DFT results

CrBiSe2 (space group R-3m); DFT-r2SCAN; magnetic moment 0.00 μB/atom
monoclinic Ni₃PtCu₄ (space group P2/m); DFT-r2SCAN; magnetic moment 0.20 μB/atom